Computed values

When tetragonal Pt2OCl2 (I41/amd) is calculated with HSE, the electron effective mass m* is 1.27 mₑ. We ran optB88-vdW on monoclinic ordered Hf0.5Zr0.5SSe (Pm) (remark: doubtful) and found that its electron effective mass m* is 0.60 mₑ. When monoclinic Ga2B3P5 (Cm) is calculated with GGA-PBEsol (remark: doubtful), the electron effective mass m* is 0.36 mₑ. We ran TASK on BaSrPbF6 (Imm2) and found that its electron effective mass m* is 1.07 mₑ. When triclinic K4AsP3H4 (P1) is calculated with r²SCAN, the electron effective mass m* is 0.49 mₑ. We ran vdW-DF-cx on monoclinic Pb3STeSe (C2/m) (remark: doubtful) and found that its electron effective mass m* is 0.12 mₑ. When monoclinic ordered Mg0.5Hg0.5S0.25Te0.75 (Pm) is calculated with LDA (remark: doubtful: the gap is so narrow that the bands may be inverted), the electron effective mass m* is 0.06 mₑ. When monoclinic CoRhAs2P2 (Pc) is calculated with r²SCAN (remark: doubtful), the electron effective mass m* is 0.61 mₑ. We ran GFN1-xTB (tight binding) on monoclinic ordered W0.4Mo0.6S1.2Se0.8 (Cm) (remark: doubtful) and found that its electron effective mass m* is 1.02 mₑ. When cubic ordered Cs0.75Rb0.25PbBr3 (Im-3m) is calculated with GGA-PBEsol, the electron effective mass m* is 0.19 mₑ. When monoclinic TaNbO5 (Cm) is calculated with HLE17, the electron effective mass m* is 0.85 mₑ. When Cu4In2Al2S6TeSe (P1) is calculated with rVV10, the electron effective mass m* is 0.12 mₑ.